Computed values

We ran PBE on indium gallium aluminum phosphide (In₂GaAlP₄) [No. 156] (P3m1 order with 30% unlike pairs) and found that its energy relative to the P3m1 order with 20% unlike pairs is -0.553 meV/atom. When Cd2HgZnTe4 [P3m1] (P3m1 order with 10% unlike pairs) is calculated with Stillinger-Weber (force field), the energy relative to the P3m1 order with 20% unlike pairs is -0.077 meV/atom. We ran PET-OMAD-S (machine-learned potential) on cadmium mercury zinc telluride (Cd₂Hg₃ZnTe₆) [No. 156] (P3m1 order with 10% unlike pairs) and found that its energy relative to the P3m1 order with 20% unlike pairs is 0.299 meV/atom. When scandium gallium aluminum nitride (ScGaAl₂N₄) [No. 156] (P3m1 order with 40% unlike pairs) is calculated with AM05, the energy relative to the P3m1 order with 20% unlike pairs is 2.426 meV/atom. When magnesium cadmium zinc oxide (Mg₂CdZnO₄) [No. 156] (P3m1 order with 30% unlike pairs) is calculated with r²SCAN, the energy relative to the P3m1 order with 20% unlike pairs is 3.587 meV/atom. When SnSSe [P3m1] (P3m1 order with 40% unlike pairs) is calculated with LDA (VWN) (remark: doubtful: it includes the strain energy of another functional's geometry), the energy relative to the P3m1 order with 20% unlike pairs is 1.468 meV/atom. When Cd₄SSeTe₂ [No. 156] (P3m1 order with 10% unlike pairs) is calculated with Stillinger-Weber (force field), the energy relative to the P3m1 order with 20% unlike pairs is -0.113 meV/atom. When Ge2SbAlTe5 [P3m1] (P3m1 order with 40% unlike pairs) is calculated with PET-MAD-S 1.6 (machine-learned potential) (remark: doubtful: it includes the strain energy of another functional's geometry), the energy relative to the P3m1 order with 20% unlike pairs is 1.553 meV/atom. When magnesium mercury zinc sulfide (MgHgZn₂S₄) [No. 156] (P3m1 order with 30% unlike pairs) is calculated with SevenNet-l3i5 (machine-learned potential), the energy relative to the P3m1 order with 20% unlike pairs is -2.442 meV/atom. We ran LDA on hafnium tantalum niobium nitride (HfTa₂NbN₄) [No. 156] (P3m1 order with 10% unlike pairs) (remark: doubtful: it includes the strain energy of another functional's geometry) and found that its energy relative to the P3m1 order with 20% unlike pairs is 9.962 meV/atom.